Calculated properties

Zn6S5O [Pm] was studied in SevenNet-0 (machine-learned potential), where its formation enthalpy equals -0.86 eV/atom.
Within DFT-PBEsol, Ag2SnSe2Te [Cmc21] is found to have a formation enthalpy of -0.14 eV/atom.
Zr3Nb3Ir2 [R32] was studied in hybrid DFT (HSE06) (remark: doubtful: it includes the strain energy of another functional's geometry), where its formation enthalpy equals -0.49 eV/atom.
Mg6AuGa [I4/mmm] was studied in vdW-DF-cx (remark: doubtful: it includes the strain energy of another functional's geometry), where its formation enthalpy equals -0.18 eV/atom.
Mg2NiCu3 [R-3m] was studied in TM, where its formation enthalpy equals -0.10 eV/atom.
hexagonal MnCoGe [P63/mmc] was studied in PET-OMat-S (machine-learned potential), where its formation enthalpy equals -0.21 eV/atom.
Within DFT (LDA), NbSn2PtSe8 [P2/m] (remark: doubtful: it relaxed to a cell whose proportions differ from the given one's by over 8%) is found to have a formation enthalpy of -0.42 eV/atom.
BaCaC4N4S4 [C2] was studied in DFT-PBEsol, where its formation enthalpy equals -0.44 eV/atom.